First-principles data

TiHf$_{2}$VO$_{8}$ (C222, orthorhombic), -2% (100) biaxial strain by HSE12 → maximum local spin moment 0.875 μB
MnSbS$_{2}$Br (C2/m, monoclinic), (001) in-plane biaxial strain of -3%, no out-of-plane cell relaxation by HSEsol → maximum local spin moment 4.515 μB